When glassy 33.5HfO2·29.2TiO2·29.2ZrO2·8.1Y2O3 is calculated with r²SCAN+rVV10 (remark: a learned potential made the glass; this method failed its lab check; its conductivities tend to be low), the thermal conductivity at 600 K from Allen-Feldman theory is 1.12 W/mK.
We ran r²SCAN+rVV10 on glassy 92.5HfO2·7.5La2O3 (remark: a learned potential made the glass) and found that its dielectric constant (electronic part) is 4.33 and its εs is 20.7.
When melt-quenched amorphous Fe76Si13B11 is calculated with r²SCAN (remark: a learned potential made the glass), the cv (harmonic, 500 K) is 0.498 kJ/(kg K) and the cv (harmonic, 600 K) is 0.506 kJ/(kg K).
We ran r²SCAN+rVV10 on glassy 28.1In2O3·56.1SnO2·15.8Ga2O3 (remark: a learned potential made the glass; this method failed its lab check; its conductivities tend to be low) and found that its κ at room temperature in the Allen-Feldman model is 0.808 W/mK and its thermal diffusivity κ/(ρc) at room temperature is 0.324 mm²/s.